Calculations on wurtzite AlN with substitutional Zn (4.17% of cations) and substitutional O (4.17% of anions) (cell and ions relaxed to zero stress, single Al$_{46}$Zn$_{2}$N$_{46}$O$_{2}$ SQS cell) with r2SCAN+rVV10 yield a √(C$_{33}$^D/ρ) of 10.91 km/s.